DFT results

c-BN, B-on-N antisite defect (B$_{\mathrm{N}}$), charge +1, spin 1/2, about Cs symmetry, nucleus: B with 3 N at 1.52 to 1.54 Å and 1 B at 1.73 Å, 1.73 Å from the atom with the most spin; r2SCAN on HSE06 geometries (remark: the ground state is unsure); ¹¹B quadrupolar coupling constant C$_{Q}$ 0.74 MHz; site spin magnetisation (Voronoi-cell integration) 0.215 electrons